DFT results

Compound; Symmetry; Case; Method; E_vac − EF [eV]
MgLaPd2Ge2 (10-10) surface; P-3m1, #164; thickness t = 7.5 Å; v2-sregTM; 4.52
Ba2ScO4 (100) surface; I4/mmm, #139; thickness t = 4.1 Å; HSE06; 4.73
Sr3Pt4Ge2 (110) surface; C2/m, #12; thickness t = 7.9 Å; HSE06; 3.15
TiNiP (001) surface; Pnma, #62; thickness t = 10.3 Å; PBEsol; 3.79
La3CoAl3Si2; -; (10-10) thin film, thickness ≈ 12 Å, indices referred to the ordered cell, Sc substituted for the outermost La; PBEsol; 3.82
Y2HfGa2 (100) surface; P4/mbm, #127; thickness t = 14.5 Å; r2SCAN; 3.20
NiAlP; -; (110) film, about 12 Å thick (on the ordered crystal's own axes), with In for the outermost Al; PBEsol; 4.29
ErTiGe; -; (001) thin film, thickness ≈ 8 Å, La substituted for the outermost Er; PBEsol+U+SOC; 2.43
Sc2Ru3In; Cmmm; (100) surface, 8.8 Å film; r²SCAN+D3(BJ)-ATM; 4.33
CsCl-type LaTl (110) surface; -; thickness t = 11.1 Å; PBEsol; 2.99
Y3Sc7 (010) surface; C2/m, #12; thickness t = 4.7 Å; HSE06; 2.60
Rb3K2AgSb2 (10-10) surface; R-3m, #166; thickness t = 8.7 Å; AM05; 1.23
MnCo3 (11-20) surface; P-6m2, #187; thickness t = 3.7 Å; r2SCAN; 3.92
Mg2NiGa3; -; (010) film, about 8 Å thick (on the ordered crystal's own axes), with Cd for the outermost Mg; PBEsol; 4.26
ordered Hf0.8Ti0.2N (110) surface; I4/m, #87; thickness t = 19.9 Å; r2SCAN; 2.74
NbMo4 (010) surface; Fmmm, #69; thickness t = 6.7 Å; HSE06; 4.77
RuCoPbO6 (11-20) surface; P312, #149; thickness t = 10.1 Å; PBEsol; 5.93
SrMgSn (010) surface; Pnma, #62; thickness t = 7.3 Å; PBEsol; 3.64
SrNbO3 (100) surface; Pnma, #62; thickness t = 8.5 Å; r²SCAN+rVV10; 2.86
SrMg2Ir2 (100) surface; I4/mmm, #139; thickness t = 8.7 Å; r2SCAN; 3.64
MgCu5; C2/m; (100) surface, 11.6 Å film; r²SCAN+D3(BJ)-ATM; 4.32
Sc2SiTe (10-10) surface; R-3m, #166; thickness t = 6.8 Å; r2SCAN; 3.10
Pd2AuCu3; P4/mmm; (110) surface, 6.4 Å film; r2SCAN; 5.04
GdHg; -; (110) thin film, thickness ≈ 13 Å, Mn substituted for the outermost Gd; r2SCAN; 3.83